DFT results

RbBF4 [Pnma] by DFT (r2SCAN) => stiffness coefficient c11 33.1 GPa, stiffness coefficient c12 21.1 GPa, stiffness coefficient c13 9.7 GPa, stiffness coefficient c22 28.1 GPa, stiffness coefficient c23 11.2 GPa, stiffness coefficient c33 37.2 GPa
Pb(OH)2 [Cm] by DFT (r2SCAN) => m*_DOS (electrons) 0.77 m_e, NC (300 K) 1.7e+19 cm⁻³, energy offset of the second conduction band from the first 1.39 eV, mh* 3.2 m_e, valence-band density-of-states effective mass 6.7 m_e, Nv at room temperature 4.3e+20 cm⁻³
MoMnCo4 [F-43m] by DFT (r2SCAN) => calculated bandgap energy 0.00 eV
ScZr2Pd2 [P4/mbm] by DFT (r2SCAN) => interband part of Im ε(ω) at a photon energy of 0.5 eV 75, interband part of Im ε(ω) at a photon energy of 0.75 eV 53, interband part of Im ε(ω) at a photon energy of 1 eV 52, interband part of Im ε(ω) at a photon energy of 1.25 eV 45, interband part of Im ε(ω) at a photon energy of 1.5 eV 27, interband part of Im ε(ω) at a photon energy of 2 eV 19
Hf3Pd4In [P4/mmm] by DFT (r2SCAN) => R(450 nm) 34 %, R(550 nm) 39 %, R(633 nm) 49 %, R(650 nm) 52 %
AgAuIn2 [Amm2] by DFT (r2SCAN) => ρλ figure of merit along the worst transport axis 12.3 ×10⁻¹⁶ Ω m²
La3Zn2Ge4 [C2/m] by DFT (r2SCAN) => wavelength of the reflectance dip 460 nm, dip reflectance 42 %
B8S16 [P21/c] by r2SCAN+rVV10 => 2p-projected electron count per B site in the occupied bands 2.3, 3p-projected electron count per S site in the occupied bands 4.2, DOS-weighted average of E − E_VBM over occupied S 3p states -3.42 eV